DFT results

crystal; symmetry; case; method; remark; result
AgCrTe2; R-3m; (11-20) surface, 7.9 Å film; MGGAC; -; largest spin moment on one atom 3.533 μB
TaW3Mo; Fmm2; -; WC; -; computed band gap 0.00 eV
RhPd7; Fm-3m; neutral Pd-site vacancy (next to 12 Pd), calculated in a cell of 32 atoms; r2SCAN; -; density of states within about 0.4 eV of the Fermi level 1.615 states/eV per atom
delafossite CuInO2; R-3m; Re substituting for In, 1 in 7; optB86b-vdW; doubtful: the moment doesn't fit the electron count, so bands are partly filled on this k-mesh; computed gap between filled and empty levels 0.000 eV
MgCd2Hg2S5; I-4m2; -; r2SCAN+D4; -; volume 24.8 Å³ per atom
CdHg2Zn5S8; P3m1; Se at the S position (site 5 of 8), sublattice concentration 1/24; MS-B86bl; -; "computed widest gap near the Fermi level 0.756 eV; computed gap between filled and empty levels 0.756 eV"
Zr2Sn; I4/mcm; -; HSE03; -; density of states within about 0.4 eV of the Fermi level 0.430 states/eV per atom
NbPd7; I4/mmm; (1 0 0) facet, 9.8 Å thin film; r2SCAN+SOC; doubtful: it includes the strain energy of another functional's geometry; surface energy 1.94 J/m²
TiV4Cr; C2/m; (0 1 0) facet, 8.3 Å thin film; r2SCAN; -; density of states within about 0.2 eV of the Fermi level 1.231 states/eV per atom
SnGe4Te5; Cm; (0 1 0) facet, 8.4 Å thin film; rVV10; -; ionization potential 4.62 eV
La4YIn5; P4/mmm; (1 1 0) facet, 10.8 Å thin film; HSE06; -; density of states within about 0.2 eV of the Fermi level 0.536 states/eV per atom
Zr4NbPd3; -; (110) film, about 7 Å thick, with Ni for the outermost Pd; HISS+SOC; -; work function 3.88 eV
In7P6Sb; Cm; Pb at the In position (site 5 of 7), sublattice concentration 1/21; HISS; -; "computed widest gap near the Fermi level 0.291 eV; computed gap between filled and empty levels 0.000 eV"
alpha-trilithium nitride; -; C at the N position, sublattice concentration 1/8; PBEsol; -; "net spin moment of the cell 0.977 μB; largest spin moment on one atom 0.400 μB"
SrO3; Aea2; -; LDA; -; mean electron effective mass 1.14 electron masses
Ba3SrIr2O9; P-3m1; -; r2SCAN; -; "density 7.209 g/cm³; mean distance to the nearest neighbour 2.155 Å; lattice constant a 5.806 Å; lattice constant c 8.113 Å; mean distance from Ba to its 6 nearest neighbours 2.733 Å; mean distance from Sr to its 6 nearest neighbours 2.844 Å"
Li2ThTl2S4; C2/m; neutral Tl interstitial, calculated in a cell of 36 atoms; PBEsol; doubtful: this method may have relaxed the cell to another structure than the given one; computed widest gap near the Fermi level 1.715 eV
Mn2Co21B6; Fm-3m; Al at the B position, sublattice concentration 1/6; PBEsol; -; "density of states within about 0.4 eV of the Fermi level 1.196 states/eV per atom; spin polarisation near the Fermi level -24.44 %; net spin moment of the cell 26.08 μB; largest spin moment on one atom 2.452 μB"
TiCoNiCu; Pmmm; Pt at the Ni position, sublattice concentration 1/8; r2SCAN; -; substitution energy -0.77 eV
Nb5AlSn2; I4/mcm; -; PET-OMat-S (machine-learned potential); -; "shear modulus (Hill average) 63.23 GPa; Young's modulus (Hill average) 166.2 GPa; elastic constant C11 266.9 GPa; elastic constant C12 92.74 GPa; elastic constant C13 95.56 GPa; elastic constant C33 238.6 GPa"
Cs2MnCl6; Fm-3m; neutral Cs-site vacancy, calculated in a cell of 36 atoms; PBEsol; -; "net spin moment of the cell 13 μB; largest spin moment on one atom 2.753 μB"
Ti6CN5; P-3m1; B at the N position (site 3 of 3), sublattice concentration 1/20; HISS; -; density of states within about 0.4 eV of the Fermi level 0.285 states/eV per atom
diiron silicide; P-3m1; -; PBEsol; -; "density of states within about 0.4 eV of the Fermi level 0.672 states/eV per atom; spin polarisation near the Fermi level 22.58 %; largest spin moment on one atom 2.552 μB"
LaYGeSe; R3m; neutral Se vacancy, 28-atom cell, from the pure elements; r2SCAN+SOC; doubtful: it includes the strain energy of another functional's geometry; formation energy 4.99 eV
arsenopyrite-type iridium dinitride; -; Pt at the Ir position, sublattice concentration 1/12; r2SCAN; -; "lattice constant a 4.845 Å; lattice constant b 4.898 Å; lattice constant c 4.878 Å; mean distance from the doped site to its 6 nearest neighbours 2.089 Å; change in volume per atom 0.572 %"
SrCa2Zn2Si2; R-3m; neutral Sr-on-Ca antisite, 28-atom cell, chemical potentials of the pure elements; HSE06; doubtful: it includes the strain energy of another functional's geometry; formation energy 0.02 eV
SiN2; Pa-3; (1 1 0) facet, 6.3 Å thin film; LDA; -; electron affinity 5.25 eV
PrCu9Cd2; P4/mbm; (1 0 0) facet, 8.3 Å thin film; PBEsol; -; work function 4.50 eV
Fe2Ga2S5; P6_3/mmc; freestanding sheet, 1 monolayer; rVV10; not the ground state; "spin polarisation near the Fermi level -58.68 %; largest spin moment on one atom 2.986 μB"
Y8As3Te4Se; R-3m; neutral Te-site vacancy (site 2 of 2), 32-atom cell, chemical potentials of the pure elements; PBEsol; -; formation energy 3.55 eV
La2AsTe; R-3m; neutral Te-on-As antisite, calculated in a cell of 28 atoms; r2SCAN+D3(BJ)-ATM; -; density of states within about 0.4 eV of the Fermi level 0.421 states/eV per atom
SnGe9Si2; Cm; neutral Si-on-Ge antisite (site 8 of 9), 36-atom cell, chemical potentials of the pure elements; PBEsol; -; formation energy 0.05 eV